Simulation summary

MACE-MPA-0 (machine-learned potential) run on Zr₂VCN₂ [P3m1], substitutional Mn on the vanadium site (Mn_V), sublattice concentration 1/4 finished: ΔE_sub = 1.16 eV
vdW-DF2 run on Ta2WMoS8 [Imm2], Br substituting for S (site 4 of 4), 1 in 16 finished: ΔE_sub = 1.01 eV
r²SCAN+rVV10 run on CrGa₂AlO₆ [R3], substitutional Pt on the Cr site (Pt_Cr), sublattice concentration 1/4 finished: ΔE_sub = 6.78 eV
vdW-DF-cx run on La₃ZnAlS₇ [P6₃], substitutional Lu on the La site (Lu_La), sublattice concentration 1/12 (remark: doubtful: it includes the strain energy of another functional's geometry) finished: ΔE_sub = 0.90 eV
GGA-PBEsol run on Sr₃Lu₄O₉ [R3], substitutional Zr on the Lu site (Zr_Lu) (site 3 of 4), sublattice concentration 1/8 finished: ΔE_sub = 1.00 eV
optPBE-vdW run on SrMg₂Rh [R3m], substitutional Cd on the Mg site (Cd_Mg) (site 1 of 2), sublattice concentration 1/16 finished: ΔE_sub = -0.21 eV
r²SCAN+SOC run on IrAl₂O₆ [P4₂/mnm], substitutional Zn on the Al site (Zn_Al), sublattice concentration 1/8 finished: ΔE_sub = 5.75 eV
r²SCAN+SOC run on SrLa₂InN [P2/m], substitutional Ga on the In site (Ga_In), sublattice concentration 1/6 finished: ΔE_sub = 0.49 eV
GGA-PBEsol run on Nb₃Si₂ [P4/mbm], substitutional Mn on the Si site (Mn_Si), sublattice concentration 1/12 finished: ΔE_sub = 1.65 eV
MACE-MPA-0 (machine-learned potential) run on Ga2AlAsSe3 [Cm], Hg substituting for Al, 1 in 6 finished: ΔE_sub = 1.78 eV
HSE06 run on TaW₇ [P4̄m2], substitutional Zr on the Ta site (Zr_Ta), sublattice concentration 1/4 (remark: doubtful: it includes the strain energy of another functional's geometry) finished: ΔE_sub = 0.94 eV
vdW-DF run on RhCu₂ [P3̄m1], substitutional Fe on the Rh site (Fe_Rh), sublattice concentration 1/9 (remark: doubtful: it includes the strain energy of another functional's geometry) finished: ΔE_sub = -0.20 eV